ordered Hf0.75Zr0.25O2 [No. 111] was studied in HSE06 hybrid DFT (remark: doubtful: the cell and its end members may not have kept one structure), where its mixing energy relative to ZrO2 and HfO2 in the P4/nbm structure equals 0.238 meV atom⁻¹.